First-principles data

Tl₂VSCl₅ [I4mm, tetragonal], fixed Tl₂TaSCl₅ cell; LAK; hole effective mass (harmonic mean over directions): 2.741 m₀
MnFe2 [Fmmm], +1.6% biaxial strain in the (001) plane, other dimensions held; LDA (VWN); density of states within about 0.2 eV of the Fermi energy: 1.291 states/eV per atom; mean magnitude of the group velocity on the Fermi surface: 2.873 10⁵ m/s; spin polarization near E_F: 44.00 %; largest single-site spin moment (m_max): 2.079 μ_B
Zr₆IrSb₂ [P6̄2m, hexagonal], under biaxial strain of -1.2% in the (0001) plane; MACE-MPA-0 (machine-learned potential); energy difference ΔE with respect to the unstrained lattice: 3.825 meV/atom; mean in-plane stress (negative in compression): -2.382 GPa
RaAgSF [P4/nmm]; r²SCAN; volume per atom: 22.4 A^3/atom
Ca₂ScRuO₆ [C2/m, monoclinic]; MGGAC; net magnetization: 0.30 Bohr magnetons per atom
W2RuPt [Pmmm]; HSE06; density of states within about 0.2 eV of the Fermi energy: 0.357 states/eV per atom; mean magnitude of the group velocity on the Fermi surface: 8.158 10⁵ m/s
Na₂PdS₂ [Cmc2₁, orthorhombic]; vdW-DF3-opt1; conduction-band effective mass: 0.65 m₀
Ti2SSe3 [P21/m]; TM (remark: doubtful: it includes the strain energy of another functional's geometry); ΔE relative to the Pmm2 configuration: -4.626 meV/atom
MgNa₂SnS₄ [P4̄2m, tetragonal]; HSE06 (remark: doubtful: two programs disagree under PBEsol); hole effective mass (harmonic mean over directions): 1.854 m₀
LiVPtHg [F4̄3m, cubic]; optB88-vdW; hole effective mass (harmonic mean over directions): 0.234 m₀; modulus of rigidity (Hill average): 25.18 GPa; modulus of elasticity (Hill average): 70.98 GPa; elastic stiffness c11: 142.8 GPa; elastic stiffness c12: 125.1 GPa
ZnWSe₄ [Cc, monoclinic]; GGA-PBEsol; ρ: 6.981 g cm⁻³; average nearest-neighbor distance ⟨d_NN⟩: 2.434 Å; lattice parameter along the a axis: 10.86 Å; unit-cell parameter b: 13.11 Å; c: 8.625 Å; conventional unit-cell parameter β: 118.9 degrees
HfNi₄S₄ [I4̄2m, tetragonal]; r²SCAN; density of states within about 0.2 eV of the Fermi energy: 0.836 states/eV per atom
Bi₃RuFe₂O₉ [P3̄m1, trigonal]; SevenNet-l3i5 (machine-learned potential); lowest zone-centre optic mode frequency (negative when imaginary): -187.0 1/cm
cobalt sesquioxide (Co₂O₃) [Ia3̄, cubic]; LDA; heat of formation: -1.34 eV/atom
MgPt2Ni [P4/mmm], spins alternating (001) planes; HSEsol; net magnetization: 0.00 Bohr magnetons per atom
Ir₃Co [Imm2, orthorhombic], magnetic configuration: parallel; HSE06; calculated bandgap energy: 0.00 eV
Ni₄Co₂AuIn₃ [Pm, monoclinic], under biaxial strain of -0.75% in the (001) plane; HSE06; net magnetization: 0.62 Bohr magnetons per atom
half-Heusler ScNiSb [F-43m]; SevenNet-0 (machine-learned potential); volume per atom: 19.1 A^3/atom
Mn₃Co₄Ga [I4₁/amd, tetragonal]; GGA-PBEsol; net magnetization: 1.50 Bohr magnetons per atom
Hg₂PoTe [P4/mmm, tetragonal], uniaxial strain ε = +1% along [110]; HSE12; volume per atom: 29.2 A^3/atom
C₆H₄Br₂O₂S [Pc, monoclinic], under biaxial strain of +1% in the (001) plane; PET-MAD-S 1.6+D3(BJ) (machine-learned potential); energy difference ΔE with respect to the unstrained lattice: 0.157 meV/atom; mean in-plane stress (negative in compression): 0.204 GPa
ScAgLiAl [F4̄3m, cubic]; HSE06; volume per atom: 16.9 A^3/atom
CdZn3Se2Te2 [Pmm2]; GGA-PBEsol; lattice parameter along the a axis: 4.205 Å; unit-cell parameter b: 4.228 Å; c: 11.93 Å; ρ: 5.652 g cm⁻³; average nearest-neighbor distance ⟨d_NN⟩: 2.547 Å
C₁₀H₁₂Br₂CuN₄O₂ [P1̄, triclinic], at 1 GPa; PET-OMat-S+D3(BJ) (machine-learned potential) (remark: without LO-TO splitting); highest Γ-point phonon frequency: 3157 1/cm